Task: estimate the optB88-vdW result for TiZrSnSiO8 (P-1) (remark: doubtful: the cell and its end members may not have kept one structure).
Answer: ΔE_mix vs. C2/m TiSn₂SiO₈ and C2/m TiZr₂SiO₈ 12.52 meV/atom

Task: estimate the HSE06+D3(BJ) result for Li2S (I4/mmm) (under -1% of biaxial strain in the (001) plane).
Answer: calculated largest energy gap near the Fermi level 4.273 eV and calculated energy gap between occupied and unoccupied states 4.273 eV

Q: What does PBEsol give for the (001) face of YNbO₄ (P2/c) (t_film = 5.3 Å)?
A: The electron affinity (EA) is 3.2 eV.

Q: What does PBEsol give for WMoN₂ (P3m1)?
A: The cell length a is 2.833 Å and the unit cell dimension c is 11.40 Å.